Calculated properties

| Compound | Symmetry | Case | Functional | Remark | Result |
|---|---|---|---|---|---|
| V on Zr's site in amorphous Cu50Zr50 | - | mean over sites | r2SCAN | a learned potential made the glass | Bader charge of V 0.38 e; volume assigned to vanadium by Bader partitioning of the charge density 15.5 Å³; magnetic moment on V 2.40 Bohr magnetons; distance from V to its nearest neighbor 2.73 Å |
| IrAl | Pm-3m, No. 221 | vacancy-mediated vanadium diffusion, replacing aluminum, with an aluminum-site vacancy as its partner | r2SCAN | - | net atomic charge of V from Bader analysis, lowest-energy state 1.23 e; magnetic moment of V in the lowest-energy state 1.77 Bohr magnetons; ground-state relaxation volume -5.4 Å³; minimum V-Ir distance in the ground state 2.59 Å; minimum V-Al distance in the ground state 2.95 Å |
| VAl3 | I4/mmm, No. 139 | D0_22 structure | r2SCAN | - | Bader charge of V on the site beside 12 Al -0.04 e; q_Bader(Al), site coordinated by 4 V + 8 Al 0.12 e; Q_B of Al (8 Al + 4 V neighbours) -0.04 e |
| Mo2N | I41/amd | interstitial V | r2SCAN | - | Bader charge on V 0.80 e; magnetic moment on the V atom 0 Bohr magnetons; relaxation volume ΔV_rel 17.7 Å³; minimum V-N distance 1.97 Å; minimum V-Mo distance 2.12 Å |
| vanadium interstitial in amorphous Mo2C | - | relaxed from the largest voids, site-averaged | r2SCAN | a learned potential made the glass | Q_B(V) at the TS of the lowest-E_a hop 0.87 e; volume assigned to vanadium by Bader partitioning at the transition state of the lowest-activation-energy hop 10.0 Å³; V magmom at the transition state of the easiest hop 0 Bohr magnetons; first-neighbor distance of V at the saddle of the hop with the lowest activation energy 2.04 Å |
| vanadium interstitial in amorphous Ni50Ta50 | - | relaxed from the largest voids, site-averaged | r2SCAN | a learned potential made the glass | net Bader charge on V in the relaxed resting position 0.52 e; atoms-in-molecules (AIM) volume of V at its stable site 11.6 Å³; μ(V) at the equilibrium site 0.7 Bohr magnetons; nearest-neighbour distance from V at its equilibrium position 2.40 Å |
| RhSi | Pnma, No. 62 | vanadium on the Rh site | r2SCAN | - | Bader charge on V 1.02 e; magnetic moment on the V atom 1.73 Bohr magnetons; relaxation volume ΔV_rel 1.7 Å³; minimum V-Si distance 2.47 Å; minimum V-Rh distance 2.81 Å |
| Ta4N3 | I4/mmm, No. 139 | vanadium interstitial, NaCl-derived structure with ordered structural vacancies | r2SCAN | - | Bader charge on V 0.45 e; magnetic moment on the V atom 0 Bohr magnetons; relaxation volume ΔV_rel 14.3 Å³; minimum V-N distance 2.18 Å; minimum V-Ta distance 2.27 Å |
| Ni3Si | Pm-3m, No. 221 | diffusion of interstitial vanadium | r2SCAN | - | net atomic charge of V from Bader analysis, lowest-energy state 1.16 e; magnetic moment of V in the lowest-energy state 1.04 Bohr magnetons; ground-state relaxation volume 22.7 Å³; minimum V-Ni distance in the ground state 2.46 Å; minimum V-Si distance in the ground state 2.60 Å |
| Ta-site V in amorphous Ta50C25N25 | - | averaged over sites | r2SCAN | a learned potential made the glass | Bader charge of V 1.22 e; volume assigned to vanadium by Bader partitioning of the charge density 10.2 Å³; magnetic moment on V 0.6 Bohr magnetons; distance from V to its nearest neighbor 1.99 Å |
| NbB2 | P6/mmm, No. 191 | diffusion of interstitial vanadium | r2SCAN | - | net atomic charge of V from Bader analysis, lowest-energy state 0.64 e; magnetic moment of V in the lowest-energy state 0 Bohr magnetons; ground-state relaxation volume 21.4 Å³; minimum V-B distance in the ground state 1.97 Å |